Simulation summary

r2SCAN+rVV10 predicts that a surface Pd atom (bonded to 9 Pd, and to Cl of the adsorbate; level with the adsorbate-free surface's top heavy atom; one of 6 alike) beside reacted Si2Cl6 (split into Cl3Si (on Pd), 2 × Cl (on Pd) and ClSi (on Pd)) on bare (111)-oriented palladium surface (surface coverage 0.95 nm⁻²) (remark: other products may be lower) has a Pd-Pd bond length (min) of 2.68 Å, a length of the longest palladium–palladium bond of 2.87 Å and a distance from surface Pd to the bonded Cl atom of the adsorbate of 2.45 Å.